Calculated properties

Sn2ZrPtS8, sheet
functional: DFT-PBE
remark: doubtful: it includes the strain energy of another functional's geometry
E_mix (reference: SnPtS4 and SnZrS4 sheets of the same type): 29.94 meV/atom